{"formula": "D03 Fe₃Al", "case": "substitutional scandium on the aluminum site (Sc_Al), 1 out of 8", "xc": "mBEEF", "density of states within about 0.4 eV of the Fermi energy [states/eV per atom]": 0.767, "spin polarization P close to the Fermi level [%]": -52.11, "total spin magnetic moment of the cell [μ_B]": 59.23, "highest spin magnetic moment among all atomic sites [μ_B]": 2.611}
{"formula": "MnFe₅Ni", "sg": "R3m, #160", "xc": "MS0", "density of states within about 0.4 eV of the Fermi energy [states/eV per atom]": 0.888, "spin polarization P close to the Fermi level [%]": -55.57, "highest spin magnetic moment among all atomic sites [μ_B]": 3.264}
{"formula": "Hf₆C₅", "sg": "R3̄m, #166", "case": "neutral carbon monovacancy (V_C) (5-fold site), supercell of 33 atoms", "xc": "PBEsol", "density of states within about 0.4 eV of the Fermi energy [states/eV per atom]": 0.383}
{"formula": "YCu₂Zn", "sg": "Pnma, #62", "xc": "HSE06", "density of states within about 0.4 eV of the Fermi energy [states/eV per atom]": 0.404}
{"formula": "ZnWF₆", "sg": "R3̄, #148", "case": "neutral zinc monovacancy (V_Zn), supercell of 32 atoms", "xc": "r2SCAN+SOC", "density of states within about 0.4 eV of the Fermi energy [states/eV per atom]": 0.530}
{"formula": "CrWN2", "sg": "Cm", "case": "Ni substituting for Cr, 1 in 8", "xc": "vdW-DF-cx", "density of states within about 0.4 eV of the Fermi energy [states/eV per atom]": 0.396, "spin polarization P close to the Fermi level [%]": -2.07, "total spin magnetic moment of the cell [μ_B]": 2.757, "highest spin magnetic moment among all atomic sites [μ_B]": 2.382}
{"formula": "ordered BaIn₂.₅Al₁.₅", "sg": "P4̄m2, #115", "case": "neutral aluminum monovacancy (V_Al) (5-fold site), supercell of 30 atoms", "xc": "LDA", "density of states within about 0.4 eV of the Fermi energy [states/eV per atom]": 0.361}
{"formula": "Y₂FeIrGa₄", "sg": "Amm2, #38", "case": "neutral iron-on-gallium antisite (Fe_Ga) (next to 1 Fe, 1 Ga and 2 Ir), supercell of 32 atoms", "xc": "PBEsol", "remark": "not the ground state", "density of states within about 0.4 eV of the Fermi energy [states/eV per atom]": 0.772, "spin polarization P close to the Fermi level [%]": -24.99, "total spin magnetic moment of the cell [μ_B]": 9.503, "highest spin magnetic moment among all atomic sites [μ_B]": 2.290}